{"compound": "chalcopyrite ZnSnP2", "space_group": "I-42d", "system": "(110) surface, 7.9 Å film", "method": "PBEsol", "surface energy [J/m²]": 0.79}
{"compound": "ordered Hf₀.₇₅Ti₀.₂₅O₂", "space_group": "#71", "system": "(001) facet, film thickness 10.0 Å", "method": "LDA+U", "remark": "doubtful: it includes the strain energy of another functional's geometry", "surface energy [J/m²]": 1.35}
{"compound": "D03 trimanganese silicide", "system": "(110) facet, film thickness 6.0 Å", "method": "r2SCAN", "remark": "doubtful: it includes the strain energy of another functional's geometry", "surface energy [J/m²]": 2.01}
{"compound": "Pt₂Si₃", "space_group": "#194", "system": "(0001) facet, film thickness 6.0 Å", "method": "rev-vdW-DF2", "remark": "doubtful: it includes the strain energy of another functional's geometry", "surface energy [J/m²]": 1.37}
{"compound": "CsCd₄As₃", "space_group": "#166", "system": "(11-20) facet, film thickness 9.0 Å", "method": "PBEsol", "surface energy [J/m²]": 0.38}
{"compound": "dinickel boride", "space_group": "#140", "system": "(101) facet, film thickness 6.4 Å", "method": "PBE", "remark": "doubtful: it includes the strain energy of another functional's geometry", "surface energy [J/m²]": 2.43}
{"compound": "chalcopyrite copper aluminium disulphide", "space_group": "#122", "system": "(110) facet, film thickness 7.5 Å", "method": "LDA", "surface energy [J/m²]": 0.76}
{"compound": "SnCdTe₂", "space_group": "#166", "system": "(11-20) facet, film thickness 4.3 Å", "method": "LDA", "surface energy [J/m²]": 0.29}
{"compound": "Au4Cu", "space_group": "R-3m", "system": "(10-11) surface, 7.6 Å film", "method": "r2SCAN", "remark": "doubtful: it includes the strain energy of another functional's geometry", "surface energy [J/m²]": 1.11, "expt.": "Cu0.2Au0.8 (alloy): mean surface energy 1.14 J/m² (1123 K)"}
{"compound": "palladium monosilicide", "space_group": "#129", "system": "(110) facet, film thickness 9.6 Å", "method": "SevenNet-0 (machine-learned potential)", "surface energy [J/m²]": 0.51}
{"compound": "Ga3NSb2", "space_group": "I-4m2", "system": "(100) surface, 3.9 Å film", "method": "MACE-MPA-0 (machine-learned potential)", "surface energy [J/m²]": 0.29}
{"compound": "AuCuSnBi", "space_group": "#156", "system": "(11-20) facet, film thickness 8.7 Å", "method": "PBEsol", "surface energy [J/m²]": 0.71}